Simulation summary

We ran harmonic transition-state theory on r2SCAN+rVV10//rev-vdW-DF2 on the conversion of surface-bound CH3NC(CH3)(O)NCH3 to Me-amd and atomic oxygen adsorbates on ruthenium (10-15) (Me-amd: N,N'-dimethylacetamidinate) (remark: the same calculation in rev-vdW-DF2 missed its lab check on barriers) and found that its base-10 logarithm of the forward reaction rate constant in s⁻¹ at 200 °C is 7.6, its base-10 logarithm of the forward reaction rate constant in s⁻¹ at 300 °C is 8.6, its base-10 logarithm of the forward reaction rate constant in s⁻¹ at 400 °C is 9.4 and its log10 kb (s⁻¹ per site, unit coverages) at 300 °C is -5.4.

When MoBr2* + H* → MoBr* + HBr* on Mo(111) is calculated with harmonic transition-state theory on rev-vdW-DF2 (remark: this method missed its lab check on barriers; probably too high; no saddle, and the path may rise further), the log₁₀(k1/s⁻¹), forward step, per site with θ = 1 for each adsorbed reactant, T = 200 °C is -11.3, the log₁₀(k1/s⁻¹), forward step, per site with θ = 1 for each adsorbed reactant, T = 300 °C is -6.8, the log₁₀(k1/s⁻¹), forward step, per site with θ = 1 for each adsorbed reactant, T = 400 °C is -3.7 and the log10 kb (s⁻¹ per site, unit coverages) at 300 °C is 13.1.